DFT results

## 4H-carborundum, complex of a S atom occupying a C lattice site and a vanadium atom occupying a Si lattice site, 4H polytype, charge +1, spin 1, on the quasi-cubic site of C and the quasi-cubic site of Si, about C3v symmetry, nucleus: C with 3 Si at 1.84 to 1.85 Å and 1 V at 1.98 Å, 1.98 Å from the atom with the most spin, mean of 3 alike
HSE06 results
¹³C hyperfine A-tensor eigenvalue closest to zero: -7.58 MHz
intermediate-magnitude principal value of the ¹³C hyperfine tensor: -11.6 MHz
principal ¹³C hyperfine coupling constant of largest magnitude: -12.9 MHz
core polarisation term of the ¹³C isotropic HFCC: 1.27 MHz

## cubic diamond (carbon), Tc_{C}, charge 0, spin 1/2, about D2d symmetry, nucleus: C with 3 C at 1.50 to 1.51 Å and 1 Tc at 1.83 Å, 1.83 Å from the atom with the most spin, mean of 4 alike
HSE06 results
¹³C hyperfine A-tensor eigenvalue closest to zero: -13.8 MHz
intermediate-magnitude principal value of the ¹³C hyperfine tensor: -15.6 MHz
principal ¹³C hyperfine coupling constant of largest magnitude: -16.1 MHz
core polarisation term of the ¹³C isotropic HFCC: 2.78 MHz